{"formula": "the reaction N2O* → N2* + O* on Mo(110) precovered with 4.5 N(CH3)2 per nm²", "case": "1.12 nm² cell", "xc": "rev-vdW-DF2", "remark": "this method missed its lab check on clean surfaces' barriers; the barrier may be far too high, as the path may not begin at the reactant's lowest pose; the barrier may be far too high, as the top wasn't joined to the reactant; any barrier to entering the layer is left out; no saddle, as the path falls straight to the products", "apparent barrier along the proposed path, referenced to the gas-phase reactant [eV]": -2.00}
{"formula": "reaction Ru(PhEt)(chd)* → Ru(PhEt)* + chd* on Ru(10-15) precovered with 11.8 H per nm²", "case": "1.69 nm² cell, PhEt: ethylbenzene, chd: 1,3-cyclohexadiene", "xc": "optB88-vdW//rev-vdW-DF2", "remark": "the same calculation in rev-vdW-DF2 missed its lab check on clean surfaces' barriers; the barrier may be far too high, as the top wasn't joined to the reactant; any barrier to entering the layer is left out; no saddle, as the path falls straight to the products", "apparent barrier along the proposed path, referenced to the gas-phase reactant [eV]": -2.85}
{"formula": "the reaction MoO2Br2* → MoOBr2* + O* on Si-terminated Mo3Si(110) precovered with 7.4 Br per nm²", "case": "1.35 nm² cell", "xc": "r2SCAN+rVV10//rev-vdW-DF2", "remark": "the same calculation in rev-vdW-DF2 missed its lab check on clean surfaces' barriers; the layer rearranges into a higher form than its reference, and a lower one may exist; any barrier to entering the layer is left out; no saddle, and the path may rise further", "apparent barrier along the proposed path, referenced to the gas-phase reactant [eV]": 0.03}
{"formula": "reaction Ir(C2H4)2(Cp)* → Ir(cyclo[CCHCHCHCH])(C2H4)2* + H* on Ir(211) precovered with 7.7 CO per nm²", "case": "cell cross-section 1.82 nm^2", "xc": "RPBE//rev-vdW-DF2", "remark": "the barrier may be far too high, as the top wasn't joined to the reactant; any barrier to entering the layer is left out; no saddle, as the path falls straight to the products", "apparent barrier along the proposed path, referenced to the gas-phase reactant [eV]": 3.69}
{"formula": "reaction Ni(CH2CHCH2)(Cp)* → Ni(Cp)* + CH2CHCH2* on Ni-terminated δ-Ni2Si(100) (axes b < a < c) precovered with 1.9 CH2CHCH2 per nm²", "case": "cell cross-section 1.05 nm^2", "xc": "r2SCAN+rVV10//rev-vdW-DF2", "remark": "the same calculation in rev-vdW-DF2 missed its lab check on clean surfaces' barriers; the layer rearranges into a higher form than its reference, and a lower one may exist; no saddle was found on the path", "apparent barrier along the proposed path, referenced to the gas-phase reactant [eV]": -1.58}
{"formula": "elementary step Si₃H₈* → SiH₃SiHSiH₃* + H* on the Si termination of NbSi₂(101̄2) at 6.5 nm⁻² Br precoverage", "case": "cell cross-section 1.53 nm^2", "xc": "optB88-vdW//rev-vdW-DF2", "remark": "the same calculation in rev-vdW-DF2 missed its lab check on clean surfaces' barriers; the surface itself rearranges; the layer rearranges into a higher form than its reference, and a lower one may exist; the barrier may be far too high, as the top wasn't joined to the reactant; getting through the layer probably has a higher barrier; no saddle, as the path falls straight to the products", "apparent barrier along the proposed path, referenced to the gas-phase reactant [eV]": 0.71}
{"formula": "elementary step SiH₂I₂* → SiHI₂* + H* on the Si termination of TaSi₂(101̄2) at 7.9 nm⁻² Br precoverage", "case": "cell cross-section 1.53 nm^2", "xc": "r2SCAN+rVV10//rev-vdW-DF2", "remark": "the same calculation in rev-vdW-DF2 missed its lab check on clean surfaces' barriers; the layer has a lower arrangement that the search missed; the surface itself rearranges; the layer rearranges into a higher form than its reference, and a lower one may exist; may include a further rebuilding of the surface; the barrier may be far too high, as the top wasn't joined to the reactant; no saddle, as the path falls straight to the products", "apparent barrier along the proposed path, referenced to the gas-phase reactant [eV]": 1.89}
{"formula": "O transfer to the surface (MoOCl₄* → MoCl₄* + O*) on the Si-terminated (112) slab of tetragonal MoSi₂ with a preadsorbed Cl layer of 6.5 atoms nm⁻²", "case": "cell cross-section 1.24 nm^2", "xc": "r2SCAN+rVV10//rev-vdW-DF2", "remark": "the same calculation in rev-vdW-DF2 missed its lab check on clean surfaces' barriers; the surface itself rearranges; the layer rearranges into a higher form than its reference, and a lower one may exist; may include a further rebuilding of the surface; the barrier may be far too high, as the top wasn't joined to the reactant; any barrier to entering the layer is left out; no saddle, as the path falls straight to the products", "apparent barrier along the proposed path, referenced to the gas-phase reactant [eV]": -1.19}